First-principles data

| compound | symmetry | method | remark | average ε∞ | static refractive index n(0) averaged over directions |
|---|---|---|---|---|---|
| Cs4SnPb3Sb4 | P3m1 | PBEsol | doubtful | 14.79 | 3.845 |
| GaBAl₄N₆ | Cm | PBEsol | - | 5.011 | 2.239 |
| Rb₂CdO₂ | Ibam | r2SCAN | - | 3.401 | 1.844 |
| MgCu2SiSe4 | Pmn21 | r2SCAN+D3(BJ) | - | 7.040 | 2.653 |